A Cl atom (in C2H6ClSi; bonded to Si) of reacted SiMe2Cl2 (split into C2H6ClSi (on O) and Cl (on Al)) on bare α-Al2O3(0001) (coverage 0.73 per nm²) was studied in r2SCAN on r2SCAN+rVV10 geometries (remark: other products may be lower), where its Cl Bader charge (ground state) equals -0.77 e, its final-state partial charge on Cl from Bader analysis, including the charge of the core hole equals 0.01 e and its adsorbate Bader electron gain in the core-hole state (overstates charge transfer) equals 0.11.